Within DD-RSH-CAM, Zr replacing Si in α-quartz SiO2 (remark: less sure for a partly filled d or f shell; the carriers may be the host's own; the host's gap may be too wide) is found to have a transition level above valence band (0/-2) of 9.40 eV and a transition level below conduction band (0/-2) of 1.53 eV.
An O atom (bonded to 2 In and 2 Ga; 4.00 Å from the defect) at interstitial H (charge +1; as a hydroxyl; nearest metals Ga at 2.5 Å, In at 2.6 Å, In at 2.7 Å, In at 2.9 Å and Ga at 2.9 Å) in InGaZnO4 in the amorphous phase was studied in LAK on r2SCAN geometries (remark: such values missed their lab check; a learned potential made the glass; includes a lasting rearrangement of the glass), where its quadrupole coupling C_Q of ¹⁷O equals -1.52 MHz.